Calculated properties

bare Mo(110) surface, reaction [C2H5O]* + Ru(tmm)(CO)3 → [C2H5O]Ru(tmm)(CO)2* + CO (Ru(tmm)(CO)3 = tricarbonyl(trimethylenemethane)ruthenium) at a full inhibitor layer of ethanol (bound by EtOH → C2H5O* + ½ H2; 5.9 per nm²), less one molecule per cell,, 10 Pa gas pressure, 1.54 nm² cell by transition-state theory on r2SCAN+rVV10 (remark: not checked against measurements; a lower path may exist; from a constrained structure, not a true saddle; the reference layer relaxed to a lower form; the top may be a constrained point on the way into the layer; with estimated vibrations) -> log10 of the site-normalized net reaction rate in s⁻¹ at 150 °C, with competing channels neglected -7.7, log10 of the site-normalized net reaction rate in s⁻¹ at 250 °C, with competing channels neglected -6.7, log10 of the site-normalized net reaction rate in s⁻¹ at 350 °C, with competing channels neglected -5.9
amorphous SiO$_2$ film surface with an areal OH density of 4.1/nm², reaction O-H* + Ru(acac)3 → O-Ru(acac)2* + Hacac (Ru(acac)3 = tris(acetylacetonato)ruthenium) at a full inhibitor layer of bis(dimethylamino)dimethylsilane (bound by SiMe2(NMe2)2 + H* → SiC4H12N* + C2H7N; 2.1 per nm²), 10 Pa gas pressure, 1.45 nm² cell by transition-state theory on optB88-vdW//r2SCAN+rVV10 (remark: not checked against measurements; crowded by its periodic images; one patch of a glass that a learned potential made; the slab has a lower form; with estimated vibrations) -> log10 of the site-normalized net reaction rate in s⁻¹ at 150 °C, with competing channels neglected -28.3, log10 of the site-normalized net reaction rate in s⁻¹ at 250 °C, with competing channels neglected -23.8, log10 of the site-normalized net reaction rate in s⁻¹ at 350 °C, with competing channels neglected -20.8
bare Ru(0001) surface, reaction SiMe3(NHSiMe3) → hmds* + H* (by N-H scission; SiMe3(NHSiMe3) = hexamethyldisilazane), 10 Pa gas pressure, 1.01 nm² cell by transition-state theory on r2SCAN+rVV10 (remark: this method missed its lab check on sticking probabilities; assumes that the H is carried off; with estimated vibrations) -> log10 of the site-normalized net reaction rate in s⁻¹ at 150 °C, with competing channels neglected 0.4, log10 of the site-normalized net reaction rate in s⁻¹ at 250 °C, with competing channels neglected -0.2, log10 of the site-normalized net reaction rate in s⁻¹ at 350 °C, with competing channels neglected -0.6, log10 of the site-normalized net reaction rate in s⁻¹ at 450 °C, with competing channels neglected -0.9
amorphous Al2O3 with 7.2 OH per nm², carrying the product of MoF6 → MoF5* + F* (with one of the surface's O pulled off it and onto the Mo in the product's settled form, so that the unit has no bond to the surface), reaction MoOF5* + H2 → MoHOF4* + HF, 1.11 nm² cell, gas at 10 Pa by transition-state theory on ωB97M-V//r2SCAN+rVV10 (remark: not checked against measurements; one patch of a glass that a learned potential made; the precursor's own reaction is doubtful; the slab has a lower form) -> log10 of the site-normalized net reaction rate in s⁻¹ at 150 °C, with competing channels neglected -17.6, log10 of the site-normalized net reaction rate in s⁻¹ at 250 °C, with competing channels neglected -13.8, log10 of the site-normalized net reaction rate in s⁻¹ at 350 °C, with competing channels neglected -11.2, log10 of the site-normalized net reaction rate in s⁻¹ at 450 °C, with competing channels neglected -9.3
amorphous Si$_3$N$_4$ film surface with NH$_2$ and NH site densities of 4.3 and 4.3 nm⁻², respectively, reaction [C2H3O2]* + Mo(CO)6 → [C2H3O2]Mo(CO)5* + CO at a full inhibitor layer of acetic acid (bound by AcOH + NH2* → C2H3O2* + NH3; 4.3 per nm²), 10 Pa gas pressure, 1.16 nm² cell by transition-state theory on rev-vdW-DF2//r2SCAN+rVV10 (remark: not checked against measurements; its edge-sharing tetrahedra may be unusually reactive; one patch of a glass that a learned potential made; the slab has a lower form; with estimated vibrations) -> log10 of the site-normalized net reaction rate in s⁻¹ at 150 °C, with competing channels neglected -11.7, log10 of the site-normalized net reaction rate in s⁻¹ at 250 °C, with competing channels neglected -9.6, log10 of the site-normalized net reaction rate in s⁻¹ at 350 °C, with competing channels neglected -8.1
clean TiN(100) surface, reaction Ru(chd)(CO)3 → C9H7O3Ru* + H* (by C-H scission, on the surface's metal atoms; Ru(chd)(CO)3 = tricarbonyl(1,3-cyclohexadiene)ruthenium) at a full inhibitor layer of acetylacetone (enol) (bound by Hacac → C5H7O2* + ½ H2; 3.4 per nm²), 10 Pa gas pressure, 1.78 nm² cell by transition-state theory on r2SCAN+rVV10 (remark: not checked against measurements; from a constrained structure, not a true saddle; its electronic state is in doubt; the final products' energy is unknown; with estimated vibrations) -> log10 of the site-normalized net reaction rate in s⁻¹ at 150 °C, with competing channels neglected -54.2, log10 of the site-normalized net reaction rate in s⁻¹ at 250 °C, with competing channels neglected -44.2, log10 of the site-normalized net reaction rate in s⁻¹ at 350 °C, with competing channels neglected -37.4
bare Cu(111), reaction RuO4 → RuO4* (between the inhibitors) at a full inhibitor layer of butylamine (bound by BuNH2 → C4H10N* + ½ H2; 6.1 per nm²), 1.48 nm² cell, gas at 10 Pa by transition-state theory on r2SCAN+rVV10 (remark: not checked against measurements; from a constrained structure, not a true saddle; the adsorbed precursor is ionized, so this holds only at about one per cell; the top may be a constrained point on the way into the layer; with estimated vibrations) -> log10 of the site-normalized net reaction rate in s⁻¹ at 150 °C, with competing channels neglected -5.6, log10 of the site-normalized net reaction rate in s⁻¹ at 250 °C, with competing channels neglected -4.5, log10 of the site-normalized net reaction rate in s⁻¹ at 350 °C, with competing channels neglected -3.6
amorphous HfO$_2$ film surface with an areal OH density of 6.7/nm², reaction O-H* + Hf(NMe2)4 → O-Hf(NMe2)3* + HNMe2 (Hf(NMe2)4 = tetrakis(dimethylamido)hafnium) at a full inhibitor layer of 1,2,4-triazole (bound by triazole + OH* → C2H2N3* + H2O; 4.2 per nm²), less one molecule per cell,, 10 Pa gas pressure, 1.19 nm² cell by transition-state theory on optB88-vdW//r2SCAN+rVV10 (remark: not checked against measurements; from a constrained structure, not a true saddle; one patch of a glass that a learned potential made; the top may be a constrained point on the way into the layer; with estimated vibrations) -> log10 of the site-normalized net reaction rate in s⁻¹ at 150 °C, with competing channels neglected -0.4, log10 of the site-normalized net reaction rate in s⁻¹ at 250 °C, with competing channels neglected -1.8, log10 of the site-normalized net reaction rate in s⁻¹ at 350 °C, with competing channels neglected -2.8
Ge(100)-2×1:H, with a single H on every dimer atom, reaction Ge-H* + SiH3Me → Ge-SiH2Me* + H2 (SiH3Me = methylsilane), 10 Pa gas pressure, 1.28 nm² cell by transition-state theory on optB88-vdW//r2SCAN+rVV10 (remark: r2SCAN+rVV10 missed its lab check on sticking probabilities; other bonds change too) -> log10 of the site-normalized net reaction rate in s⁻¹ at 150 °C, with competing channels neglected -13.6, log10 of the site-normalized net reaction rate in s⁻¹ at 250 °C, with competing channels neglected -10.8, log10 of the site-normalized net reaction rate in s⁻¹ at 350 °C, with competing channels neglected -8.9, log10 of the site-normalized net reaction rate in s⁻¹ at 450 °C, with competing channels neglected -7.5
bare W(110) surface, reaction HfCpCl3 → Hf(C5H5)Cl2* + Cl* (HfCpCl3 = trichloro(cyclopentadienyl)hafnium) at a full inhibitor layer of bis(dimethylamino)dimethylsilane (bound by SiMe2(NMe2)2 → SiC4H12N* + C2H6N*; 1.3 per nm²), 10 Pa gas pressure, 1.48 nm² cell by transition-state theory on rev-vdW-DF2//r2SCAN+rVV10 (remark: not checked against measurements; the product can fall back, so it assumes a further step that takes 1 s; with estimated vibrations) -> log10 of the site-normalized net reaction rate in s⁻¹ at 150 °C, with competing channels neglected -22.8, log10 of the site-normalized net reaction rate in s⁻¹ at 250 °C, with competing channels neglected -21.3, log10 of the site-normalized net reaction rate in s⁻¹ at 350 °C, with competing channels neglected -20.3
amorphous TiO$_2$ film surface with an areal OH density of 4.1/nm², reaction [C4H9S]* + Hf(NMe2)4 → NMe2* + [C4H9S]Hf(NMe2)3 (Hf(NMe2)4 = tetrakis(dimethylamido)hafnium) at a full inhibitor layer of butanethiol (bound by BuSH + OH* → C4H9S* + H2O; 2.7 per nm²), less one molecule per cell,, 10 Pa gas pressure, 1.46 nm² cell by transition-state theory on rev-vdW-DF2//r2SCAN+rVV10 (remark: not checked against measurements; no saddle was found; one patch of a glass that a learned potential made; the adsorbed product is only the whole precursor, with a bridging ligand; the products lie above the transition state; with estimated vibrations) -> log10 of the site-normalized net reaction rate in s⁻¹ at 150 °C, with competing channels neglected 3.6, log10 of the site-normalized net reaction rate in s⁻¹ at 250 °C, with competing channels neglected 3.7, log10 of the site-normalized net reaction rate in s⁻¹ at 350 °C, with competing channels neglected 3.6
Si(100)-(2×1), with one H on each dimer atom, reaction Si-H* + HfI4 → Si-I* + HfHI3, 1.18 nm² cell, gas at 10 Pa by transition-state theory on rev-vdW-DF2//r2SCAN+rVV10 (remark: this method missed its lab check on sticking probabilities) -> log10 of the site-normalized net reaction rate in s⁻¹ at 150 °C, with competing channels neglected -8.4, log10 of the site-normalized net reaction rate in s⁻¹ at 250 °C, with competing channels neglected -7.1, log10 of the site-normalized net reaction rate in s⁻¹ at 350 °C, with competing channels neglected -6.2, log10 of the site-normalized net reaction rate in s⁻¹ at 450 °C, with competing channels neglected -5.6
amorphous WO3 with 4.1 OH per nm² (a model of tungsten's native oxide), reaction [C4H9S]* + MoO2Cl2 → Cl* + [C4H9S]MoO2Cl at a full inhibitor layer of butanethiol (bound by BuSH + OH* → C4H9S* + H2O; 4.1 per nm²), less one molecule per cell,, 1.46 nm² cell, gas at 10 Pa by transition-state theory on optB88-vdW//r2SCAN+rVV10 (remark: not checked against measurements; from a constrained structure, not a true saddle; in the adsorbed product the ligand only bridges to the surface; one patch of a glass that a learned potential made; other bonds change too; the separated products may be too high; with estimated vibrations) -> log10 of the site-normalized net reaction rate in s⁻¹ at 250 °C, with competing channels neglected -3.6, log10 of the site-normalized net reaction rate in s⁻¹ at 400 °C, with competing channels neglected -3.0, log10 of the site-normalized net reaction rate in s⁻¹ at 550 °C, with competing channels neglected -2.6